Simulation summary

r²SCAN+D3(BJ) gives C2H9N11O8 [C2/c] (pressure: 0.5 GPa) a softest optical mode frequency at q = 0 (negative if unstable) of 38.86 cm⁻¹.
SCAN predicts that Pd2B [Pnnm] (+2.25% biaxial strain in the (001) plane) has a DOS within ~0.2 eV of EF of 0.266 states/eV per atom.